PET-OMat-S (machine-learned potential) predicts that perovskite SrTaNO2 (I4/mcm) (+4.5% biaxial strain in the (100) plane) has an energy relative to the unstrained cell of 59.40 meV/atom and a mean in-plane stress, positive in tension of 14.71 GPa.
GFN1-xTB (tight binding) predicts that In5P2As3 (Imm2) (+2% biaxial strain in the (010) plane, other dimensions held) has an energy relative to the unstrained cell of 8.507 meV/atom and a mean in-plane stress, positive in tension of 2.387 GPa.
CHGNet 0.3.0 (machine-learned potential) gives CuGaW2O8 (P2) (-0.75% equibiaxial strain in (100)) an energy relative to the unstrained cell of 0.701 meV/atom and a mean in-plane stress, positive in tension of -1.343 GPa.
PBE gives In3Ga3WO12 (R3) (-1% equibiaxial strain in (0001)) an energy relative to the unstrained cell of 1.359 meV/atom and a mean in-plane stress, positive in tension of -1.660 GPa.
MACE-MPA-0+D3(BJ) (machine-learned potential) gives Ga3As2Sb (Imm2) ((100) plane strained biaxially by -3%, remaining dimensions unchanged) an energy relative to the unstrained cell of 22.83 meV/atom and a mean in-plane stress, positive in tension of -5.343 GPa.
LDA predicts that HgZnSSe (P3m1) (+1.6% biaxial strain in the (0001) plane) has an energy relative to the unstrained cell of 3.805 meV/atom and a mean in-plane stress, positive in tension of 1.637 GPa.
PET-MAD-S 1.6 (machine-learned potential) gives Pb3Sn2S5 (C2/m) (+2.25% shear, axes [100] and [010]) an energy relative to the unstrained cell of -7.283 meV/atom and a shear stress of 0.333 GPa.
PBE gives Sn3C2Ge (I-4m2) (uniaxial strain ∥ [110]: +0.75%) an energy relative to the unstrained cell of 0.268 meV/atom and a uniaxial stress, positive in tension of 0.741 GPa.
SevenNet-l3i5 (machine-learned potential) gives Na2MnCl4 (Pbam) (under uniaxial strain of +3% in the [001] direction, other dimensions fixed) an energy relative to the unstrained cell of 2.826 meV/atom and a uniaxial stress, positive in tension of 1.259 GPa.
PET-MAD-S 1.6 (machine-learned potential) gives Au2CuSn3 (C2/m) (+0.5% equibiaxial strain in (001)) an energy relative to the unstrained cell of 0.336 meV/atom and a mean in-plane stress, positive in tension of 0.507 GPa.
optB88-vdW predicts that In3GaTe2S2 (P3m1) (+1.5% biaxial strain in the (0001) plane, other dimensions held) has an energy relative to the unstrained cell of 3.537 meV/atom and a mean in-plane stress, positive in tension of 1.143 GPa.
PBE gives γ-tellurium dioxide (-1.5% equibiaxial strain in (001)) an energy relative to the unstrained cell of 1.276 meV/atom and a mean in-plane stress, positive in tension of -0.611 GPa.